| crystal | system | theory | remark | result |
|---|---|---|---|---|
| gas-phase ligand-exchange reaction SiF4 + Al(CH3)3 → SiF3CH3 + Al(CH3)2F | - | ωB97X-D3(BJ) | - | ΔS‡ (298 K, 1 bar, singlet path, vs. separated reactants) -169.9 J/(mol K); zero-point vibrational energy contribution to the enthalpy of activation from separated reactants along the singlet path 7.6 kJ mol⁻¹ |
| silyl-transfer reaction BCl3 + Si2Cl6 → BCl2SiCl3 + SiCl4 in the gas phase | - | ωB97X-D3(BJ) | - | ΔS‡ (298 K, 1 bar, singlet path, vs. separated reactants) -188.3 J/(mol K); zero-point vibrational energy contribution to the enthalpy of activation from separated reactants along the singlet path 0.9 kJ mol⁻¹ |
| gas-phase protolysis MnCp2 + N2H4 → Mn(NH2NH)Cp + CpH | - | ωB97X-D3(BJ) | a ground state's spin is unsure | activation entropy at 298 K and 1 bar (from separated reactants, sextet path) -154.7 J/(mol K); zero-point contribution to the activation enthalpy (from separated reactants, sextet path) -10.8 kJ/mol |
| the gas-phase reaction Hf(CH3)2Cp2 + cyclo[NHSiH2NHSiH2] → Hf(NHSiH2NHSiH2(cyclo[CHCHCHCHCH]))(CH3)2Cp | second reactant: a molecular model of a silazane ring of two Si; surface modeled: silicon nitride | ωB97X-D3(BJ) | another of the model's groups binds in the highest saddle, which may lie too low; a structure keeps a stray imaginary mode | ΔS‡ (298 K, 1 bar, singlet path, vs. separated reactants) -201.7 J/(mol K); zero-point vibrational energy contribution to the enthalpy of activation from separated reactants along the singlet path 8.1 kJ mol⁻¹ |
| homogeneous gas reaction SiH3I + H → SiH3 + HI (abstraction by H) | - | ωB97X-D3(BJ) | - | entropy of activation at 298 K with respect to the free reactants (doublet channel, 1 bar standard state) -69.2 J/(mol K); ZPVE term in the enthalpy barrier for the doublet channel with respect to infinitely separated reactants 2.1 kJ mol⁻¹ |
| gas-phase reaction Mo(CO)5 + Si(NH2)4 → MoH(NHSi(NH2)3)(CO)5 | second reactant: a molecular model of an amino group; surface modeled: silicon nitride | ωB97X-D3(BJ) | - | ΔS‡ (298 K, 1 bar, singlet path, vs. separated reactants) -160.4 J/(mol K); zero-point vibrational energy contribution to the enthalpy of activation from separated reactants along the singlet path -11.1 kJ mol⁻¹ |
| the gas-phase abstraction Pt(MeCp)(CH3)3 + H → Pt(MeCp)(CH2)(CH3)2 + H2 | - | ωB97X-D3(BJ) | - | entropy of activation at 298 K with respect to the free reactants (doublet channel, 1 bar standard state) -106.6 J/(mol K); ZPVE term in the enthalpy barrier for the doublet channel with respect to infinitely separated reactants -4.5 kJ mol⁻¹ |
| silyl-transfer reaction SiH3N(CH3)2 + Si2H6 → CH3N(CH3)SiH2SiH3 + SiH4 in the gas phase | - | ωB97X-D3(BJ) | - | ΔS‡ (298 K, 1 bar, singlet path, vs. separated reactants) -186.0 J/(mol K); zero-point vibrational energy contribution to the enthalpy of activation from separated reactants along the singlet path 10.5 kJ mol⁻¹ |